First-principles data

Task: estimate the r2SCAN+rVV10 result for the (110) P2 Ra2 S6 surface in P2$_1$/c, monoclinic.
Answer: surface energy 0.3 J/m²